## trigonal Al1 B2 P2 Sb1 in P3m1, No. 156
MS2 results
electron effective mass m*: 0.36 m0

## rhombohedral Bi3 Sb1 Te6 in R3m, No. 160, under biaxial strain of +1% in the (0001) plane
GFN1-xTB (tight binding) results
energy difference ΔE with respect to the unstrained lattice: 1.069 meV atom⁻¹
avg. in-plane stress (+ = tension): 0.570 GPa

## TiMoN in C2
PBE results
ρ_calc: 7.176 g cm⁻³
mean nearest-neighbour distance: 2.047 Å
cell parameter a: 5.979 Å
b lattice parameter: 8.151 Å
lattice parameter c: 5.997 Å
lattice angle β of the conventional cell: 90.82 degrees

## monoclinic Mo3 N4 Ta1 in P2/m, No. 10, uniaxial strain ∥ [001]: +2.25%
PBE results
D(E) averaged from about 0.2 eV below to about 0.2 eV above E_F: 0.512 states/eV per atom
energy difference ΔE with respect to the unstrained lattice: 10.58 meV atom⁻¹
uniaxial stress (tension positive): 14.30 GPa

## zinc-blende ZnSe in F-43m, +2% biaxial strain in the (111) plane, other dimensions held
PBE results
energy difference ΔE with respect to the unstrained lattice: 7.224 meV atom⁻¹
avg. in-plane stress (+ = tension): 2.507 GPa

## C11b HfPd2, under biaxial strain of +2.4% in the (001) plane
WC results
calculated E_gap: 0.00 eV

## Rb2SeBr6 in Fm-3m
PBEsol results
shear modulus (VRH average): 7.21 GPa
polycrystalline Young's modulus (Hill): 18.39 GPa
elastic stiffness coefficient c11: 20.54 GPa
elastic stiffness coefficient c12: 10.31 GPa
elastic stiffness coefficient c44: 9.07 GPa

## cubic Bi1 K1 O6 Zr2 in Fm-3m, No. 225
HSEsol results
calculated lowest direct band-gap energy E_dir: 1.910 eV

## tetragonal Al1 O6 Pb2 Ta1 in P4/mmm, No. 123
SevenNet-l3i5 (machine-learned potential) results
lowest ω_opt(Γ) (< 0 if imaginary): 20.30 1/cm

## rhombohedral Co7 Mo3 Ti3 in R3m, No. 160, under biaxial strain of -1.5% in the (11-20) plane
r²SCAN results
D(E) averaged from about 0.4 eV below to about 0.4 eV above E_F: 1.248 states/eV per atom
energy difference ΔE with respect to the unstrained lattice: 8.110 meV atom⁻¹
avg. in-plane stress (+ = tension): -7.170 GPa

## orthorhombic Co1 Cs2 O6 Ti2 in C2221, No. 20
r²SCAN results
net magnetic moment μ: 0.27 μB per atom

## tetragonal O2 Ru1 in P42/mnm, No. 136
PBEsol results
cell parameter a: 4.466 Å
lattice parameter c: 3.092 Å
ρ_calc: 7.167 g cm⁻³
mean nearest-neighbour distance: 1.933 Å
expt.: a = 4.49, c = 3.11 Å (tetragonal), density 7 g/cm³